| Crystal | Symmetry | System | Theory | Remark | Kink formation energy E_k [meV] |
|---|---|---|---|---|---|
| NiAl | Pm-3m | kink in the step along [1-11] on the (110) surface, unreconstructed, from the vicinal (6 5 -2) and (10 7 -2) surfaces with kinks 8.3 and 11.6 Å apart and terraces 7.7 and 8.5 Å wide, mean of its four sorts of kink | LDA on rescaled PBEsol geometries | the same calculation in r2SCAN+rVV10 missed its lab check; not converged with the slab's thickness or the k-mesh; negative in at least one functional, perhaps from numerical error or the kinks' interaction | 306 |